Simulation summary

Q: What does HSEsol give for a vanadium dopant on a Ti site in HfZr2TiO8 [I-4] (site fraction 1/4) (remark: doubtful)?
A: The theoretical largest energy gap near the Fermi level is 2.702 eV.

Q: What does DFT (LDA) give for Te8Se(100) [C2] (14.8-Å-thick slab) (remark: doubtful: it includes the strain energy of another functional's geometry)?
A: The surface energy per unit area is 0.3 J m⁻².

Q: What does DFT (PBEsol) give for V2RuCoGe2(100) [Pmn2_1] (5.7-Å-thick slab)?
A: The density of states N(E) averaged over approximately EF ± 0.2 eV is 1.066 states/eV per atom.

Q: What does RPBE give for the (110) surface of CdSe [Fm-3m] (16.0 Å film) (remark: doubtful: it includes the strain energy of another functional's geometry)?
A: The surface energy per unit area is 0.4 J m⁻².

Task: estimate the DFT (LDA) result for an atomically thin sheet of alpha-TiNI (layer number N = 1).
Answer: energy of cleavage 0.2 J m⁻²

Task: estimate the DFT (PBE) result for a neutral La antisite on the Al site in LaAlO3 [I4/mcm] (pure-element reservoirs, 40-atom supercell).
Answer: formation energy 4.9 eV

Task: estimate the r2SCAN+rVV10 result for a thin (111)-oriented layer of ScPt3 (thickness ≈ 9 Å).
Answer: electron work function 5.0 eV

Task: estimate the r2SCAN+rVV10 result for an atomically thin sheet of Sn3SSe5 [P31m] (layer number N = 1) (remark: doubtful).
Answer: ionization potential (IP) 6.5 eV

Task: estimate the HSE06@PBE result for a neutral Ba antisite on the Sr site in BaSrF2I2 [Imma] (24-atom host supercell).
Answer: theoretical largest energy gap near the Fermi level 5.250 eV and theoretical energy of the lowest unoccupied state relative to the highest occupied state 5.250 eV

Task: estimate the DFT (PBE) result for HfCoNiSi2(100) [I-4m2] (3.7-Å-thick slab).
Answer: density of states N(E) averaged over approximately EF ± 0.2 eV 0.581 states/eV per atom

Task: estimate the optB88-vdW result for Al3P2As [C222].
Answer: theoretical largest energy gap near the Fermi level 1.435 eV and theoretical energy of the lowest unoccupied state relative to the highest occupied state 1.435 eV

Q: What does rev-vdW-DF2 give for 3R-NbS2 [R3m] (remark: doubtful: it includes the strain energy of another functional's geometry)?
A: The formation energy from the elements is -1.2 eV atom⁻¹.
Experimentally, NbS2 (phase not stated) has a formation enthalpy of -356 kJ/mol (298.15 K).

Task: estimate the DFT (PBEsol) result for the (11-20) surface of PbSnSSe [R3m] (4.2 Å film).
Answer: ionization potential (IP) 4.7 eV

Q: What does DFT (LDA) give for an atomically thin sheet of BiSb3SeTe5?
A: The ionization potential (IP) is 5.2 eV.

Task: estimate the DFT (r2SCAN) result for a S dopant on a N site (site 2 of 6) in YScInN3 [Cm] (site fraction 1/12).
Answer: length of lattice vector a 17.43 Å, b 3.377 Å, c-axis lattice parameter 5.863 Å, doped-site bond distance d_avg, averaged over the 6 nearest neighbours 2.537 Å and relative change in volume per atom 4.275 %

Task: estimate the DFT (PBE) result for Al2PAs(11-20) [R3m] (11.9-Å-thick slab).
Answer: surface energy per unit area 0.8 J m⁻²

Q: What does DFT (PBEsol) give for a neutral Co monovacancy in TiCoSi [P31m] (27-atom host supercell)?
A: The density of states N(E) averaged over approximately EF ± 0.4 eV is 0.713 states/eV per atom.

Q: What does PET-OMat-S (machine-learned potential) give for PdNiGe [P3m1]?
A: The atomic volume is 14 A^3/atom.

Q: What does PBE+D3(BJ) give for the (11-20) surface of In2NP [P3m1] (3.8 Å film) (remark: doubtful: it includes the strain energy of another functional's geometry)?
A: The surface energy per unit area is 0.6 J m⁻².

Task: estimate the AM05 result for Ge substituting for As in Li2Mg3As2S [P4/mmm] (1 in 8) (remark: doubtful: it includes the strain energy of another functional's geometry).
Answer: substitution energy 1.4 eV

Task: estimate the DFT (LDA) result for vacancy-ordered double perovskite Cs2ZrI6.
Answer: theoretical smallest direct gap 1.698 eV

Q: What does hybrid DFT (HSE06) give for SnGeO4(100) [P-42_1m] (7.0-Å-thick slab)?
A: The conduction band minimum below the vacuum level is 6.1 eV.

Q: What does PET-OMAD-S+D3(BJ) (machine-learned potential) give for AlB3SbAs3 [R3m]?
A: The formation energy from the elements is 0.2 eV atom⁻¹.

Q: What does DFT (LDA) give for Y4HfZrSi2O14 [Cm]?
A: The effective mass of electrons is 0.49 m_0.